BaNd₂CoO₅(013) surface in Immm, no. 71 was studied in band alignment (HSE06, as a correction to r2SCAN) (remark: from the mean of two faces 0.4 eV apart; about 0.4 eV less on a face of like energy; 4f levels left out), where its HSE06 hole injection barrier from InP equals -0.96 eV and its HSE06 barrier min(Φe, Φh) for injection from InP at the most stable surface equals -0.96 eV.
Within band alignment (HSE06, as a correction to r2SCAN), the (210) surface of Ba2TiSi2O8 in P4bm (remark: from the mean of two faces 2.0 eV apart; about 0.8 eV less on a face of like energy; a learned potential puts a cut that couldn't be used 0.43 J/m² lower) is found to have a HSE06 hole injection barrier from InP of 1.85 eV and a HSE06 barrier min(Φe, Φh) for injection from InP at the most stable surface of 1.85 eV.